Simulation summary

Q: What does RPBE on r2SCAN+rVV10 geometries give for a shorted capacitor of tetragonal (P4mm) PbTiO3 (001) on SrO-ended SrRuO3(001) and under Pt(001) (17 cation planes thick, ending in TiO2, cubic perovskite SrRuO3 and fcc Pt strained to fit the film, abrupt single-domain model, polarized away from the top interface) (remark: not checked against measurements; carriers spilled into the film in r2SCAN+rVV10, so barriers and fields reflect a pinned band edge, not the interface)?
A: The out-of-plane electric field in the film (negative if it opposes the polarization) is -2.8 MV/cm.

Task: estimate the HSE06 on r2SCAN geometries result for Ti substituting for C at the Lomer dislocation in C (Fd3̄m, no. 227) (Burgers vector 1/2⟨110⟩, line along ⟨110⟩, glide plane (001), core structure: 5/7 ring, one defect per 10.1 Å of line) (remark: the same calculation in r2SCAN missed its lab check in Si; the crystal between the cell's cores is strongly sheared).
Answer: binding energy to the dislocation (positive if they attract, Fermi level 0.03 eV above the valence band) 7.02 eV and binding energy to the dislocation (positive if they attract, Fermi level 4.49 eV above the valence band) 8.74 eV

Task: estimate the G0W0@ωB97X-D3(BJ)//ωB97X-D3(BJ) result for gaseous GeCl3(NEt2) (name: trichloro(diethylamino)germane).
Answer: binding energy of occupied level 1 (counted from the highest, with levels of like energy grouped) 9.3 eV, binding energy of occupied level 2 (counted from the highest, with levels of like energy grouped) 11.7 eV, binding energy of occupied level 3 (counted from the highest, with levels of like energy grouped) 11.8 eV, binding energy of occupied level 4 (counted from the highest, with levels of like energy grouped) 11.9 eV, binding energy of occupied level 5 (counted from the highest, with levels of like energy grouped) 12.4 eV and binding energy of occupied level 6 (counted from the highest, with levels of like energy grouped) 12.8 eV

Q: What does HSE06-D3(BJ)//r2SCAN+rVV10 give for the reaction Mg* + 2 F* + SiCl4(g) → Mg vacancy + MgFCl(g) + SiFCl3(g) at a top Mg atom (originally bonded to 3 O and 3 F) on fluorinated MgO(111), with 13.1 F per nm² (1.22 nm² cell) (remark: r2SCAN+rVV10 missed its lab check on which materials etch)?
A: The overall reaction energy per atom removed is 6.43 eV.

Q: What does HSE06 on r2SCAN geometries give for a Ga atom (bonded to 5 O; 3.34 Å from the defect) at an O vacancy holding one H (charge +1; as H on metal; the missing O was bonded to 2 Ga and 1 Zn; nearest metals Ga at 1.6 Å, Ga at 2.0 Å, Zn at 2.5 Å, Zn at 3.1 Å and Zn at 3.3 Å) in amorphous Ga-Zn oxide (Ga:Zn = 1:1) (remark: such values missed their lab check; a learned potential made the glass)?
A: The quadrupole coupling C_Q of ⁷¹Ga is -23.3 MHz.

Q: What does HSE06 (relaxed in HSE06) give for interstitial O in amorphous In-Ga-Zn oxide (In:Ga:Zn = 2:1:3) (at a site where it rests at charge 0 as a peroxide ion, with O bonded to Zn at 1.95 Å, Zn at 2.13 Å, In at 2.24 Å, and O bonded to Zn at 2.02 Å, Ga at 2.16 Å, Zn at 2.47 Å, Fermi level at the conduction band minimum, against ½O2) (remark: a learned potential made the glass; not checked against measurements, and a related check on crystals missed; one site in one model)?
A: The formation energy (charge -2) is -0.89 eV.

Q: What does LAK with a full core hole on r2SCAN geometries give for an O atom (neighbours Zn at 1.90 Å (which has 4 O), Zn at 1.98 Å (4 O), Zn at 2.04 Å (4 O), Zn at 2.05 Å (5 O)) in a-InZnO (In:Zn = 1:3) (defect-free, quenched sample 5, 1 eV broadening, energy scale calibrated to ZnO's measured peak) (remark: not checked against measurements; a learned potential made the glass)?
A: The peak cross-section of the O K-edge absorption (1st of 4 peaks) is 1.08 Mb, the peak cross-section of the O K-edge absorption (2nd of 4 peaks) is 0.55 Mb, the peak cross-section of the O K-edge absorption (3rd of 4 peaks) is 0.48 Mb and the peak cross-section of the O K-edge absorption (4th of 4 peaks) is 0.43 Mb.

Task: estimate the r2SCAN+rVV10 on rev-vdW-DF2 geometries result for an ordered monolayer of the phosphonic acid C6H7O3P (R-PO(OH)2 → RPO3H* + H*, R = phenyl, H* on a surface anion) on pristine m-ZrO₂(001) (2.48 molecules per nm², 2 per cell) (remark: not checked against measurements; the surface may rebuild to a lower form; protons moved, so the layer isn't quite the equation's product; includes a rearrangement of the surface).
Answer: reaction energy per molecule (from the uncoated surface and the gas, negative if favourable) -4.32 eV

Task: estimate the HSE06 hybrid DFT result for a defect pair of nitrogen at the sulfur position and a sulfur vacancy in 2H-MoS₂ (P6₃/mmc, no. 194) (2H polytype, at the measured lattice, charge 0, Cs but nearly C3v symmetry, local vibrational mode: the 2nd highest of 3).
Answer: harmonic wavenumber 687 cm-1

Q: What does r2SCAN meta-GGA give for an O atom (bonded to 4 In; 2.71 Å from the defect) at an O vacancy (charge +2; the missing O was bonded to 4 In; nearest metals In at 2.2 Å, In at 2.5 Å, In at 2.5 Å, In at 2.6 Å and In at 3.1 Å) in amorphous multicomponent oxide with In, Ga and Zn cations in a mole ratio of 4:1:1 (remark: not checked against measurements; a learned potential made the glass; without the cell's charged background, about 0.2 eV higher per unit of positive charge; with the core hole its sign may differ)?
A: The initial-state O 1s binding-energy shift (relative to its element's mean in the defect-free film) is 0.57 eV and the initial-state O 1s binding-energy shift (relative to the same atom without the defect) is 0.57 eV.

Task: estimate the LAK on r2SCAN geometries result for an O atom (bonded to 2 In and 1 Ga; to 3 In and 1 Ga without the defect; 3.87 Å from the defect) at an O vacancy holding one H (charge -1; as H on metal; the missing O was bonded to 3 In; nearest metals In at 1.9 Å, In at 2.0 Å, In at 2.4 Å, In at 3.0 Å and Ga at 3.5 Å) in amorphous multicomponent oxide with In, Ga and Zn cations in a mole ratio of 3:2:1 (remark: such values missed their lab check; a learned potential made the glass; metals trap two of the electrons, and in HSE06 such forms are almost never as stable as charge +1).
Answer: quadrupole coupling C_Q of ¹⁷O 5.55 MHz

Task: estimate the RPBE//r2SCAN+rVV10 result for the reaction O-H* + Sn(tBu)(NMe2)3 → O-Sn(tBu)(NMe2)2* + HNMe2 (first ligand exchange) on α-Al₂O₃(0001) bearing 15.3 bridging OH per nm² (hydroxylated) (1.37 nm² cell) (remark: r2SCAN+rVV10 missed its lab check on barriers; a lower path may exist; includes a rearrangement after desorption).
Answer: overall barrier (largest rise from any state to a later one, desorption included) 2.19 eV